According to r²SCAN, hexagonal YFe3Ir2 in P6/mmm has a crystal density of 10.82 g/cm³, an energy relative to the most stable decomposition products of 166 meV per atom, a cohesive energy of 5.67 eV atom⁻¹ and a Fermi-level density of states of 0.93 per eV per atom.

At the r²SCAN level, hexagonal GeN in P6_3/mmc shows a crystal density of 5.31 g/cm³, an energy relative to the most stable decomposition products of 214 meV per atom and a cohesive energy of 4.26 eV atom⁻¹.

According to r²SCAN+rVV10, tetragonal Li2Ba4MgIrO6F6 in I4/mmm has a crystal density of 6.39 g/cm³, an energy relative to the most stable decomposition products of 3 meV per atom and a cohesive energy of 5.31 eV atom⁻¹.

According to r²SCAN+rVV10, orthorhombic Li2MgAs2 in Cmc2_1 has a crystal density of 3.24 g/cm³, an energy relative to the most stable decomposition products of 118 meV per atom and a cohesive energy of 2.88 eV atom⁻¹.

At the r²SCAN+rVV10 level, monoclinic Au2Sn2O3 in Pm shows a crystal density of 10.65 g/cm³, an energy relative to the most stable decomposition products of 106 meV per atom, a cohesive energy of 4.47 eV atom⁻¹ and a Fermi-level density of states of 0.11 per eV per atom.

According to r²SCAN, MgNb2Si in P4bm has a crystal density of 5.46 g/cm³, an energy relative to the most stable decomposition products of 144 meV per atom, a cohesive energy of 5.16 eV atom⁻¹ and a Fermi-level density of states of 0.54 per eV per atom.

According to r²SCAN, monoclinic YScF6 in P2_1/m has a crystal density of 4.44 g/cm³ and a cohesive energy of 6.01 eV atom⁻¹.

According to r²SCAN+rVV10, rhombohedral AgGa4P3Se2 in R-3m has a crystal density of 5.01 g/cm³, an energy relative to the most stable decomposition products of 275 meV per atom, a cohesive energy of 3.37 eV atom⁻¹ and a Fermi-level density of states of 0.32 per eV per atom.

According to r²SCAN+U, rhombohedral RbMoO2 in R-3m has a crystal density of 5.99 g/cm³ and an energy relative to the most stable decomposition products of 79 meV per atom.

According to r²SCAN+rVV10, tetragonal MgBeS2 in P4_12_12 has a crystal density of 2.17 g/cm³, an energy relative to the most stable decomposition products of 107 meV per atom and a cohesive energy of 4.33 eV atom⁻¹.

According to r²SCAN, monoclinic TiRu3B2 in Pm has a crystal density of 9.04 g/cm³, an energy relative to the most stable decomposition products of 1 meV per atom, a cohesive energy of 6.55 eV atom⁻¹ and a Fermi-level density of states of 0.27 per eV per atom.

At the r²SCAN+U level, trigonal DyCrTeO6 in P-31c shows a crystal density of 6.60 g/cm³ and an energy relative to the most stable decomposition products of -11 meV per atom.

According to r²SCAN, orthorhombic SrAgAl in Pmma has a crystal density of 4.87 g/cm³, an energy relative to the most stable decomposition products of 0 meV per atom, a cohesive energy of 3.05 eV atom⁻¹ and a Fermi-level density of states of 0.39 per eV per atom.

At the r²SCAN level, monoclinic CaCuNiTe3 in Pm shows a crystal density of 5.55 g/cm³, an energy relative to the most stable decomposition products of 82 meV per atom, a cohesive energy of 3.58 eV atom⁻¹ and a Fermi-level density of states of 0.39 per eV per atom.

According to r²SCAN, orthorhombic TiBN2 in Pca2_1 has a crystal density of 4.62 g/cm³, an energy relative to the most stable decomposition products of 111 meV per atom, a cohesive energy of 6.66 eV atom⁻¹ and a Fermi-level density of states of 0.22 per eV per atom.

According to r²SCAN, trigonal GaRhF6 in P-31m has a crystal density of 4.23 g/cm³, an energy relative to the most stable decomposition products of 201 meV per atom and a cohesive energy of 3.85 eV atom⁻¹.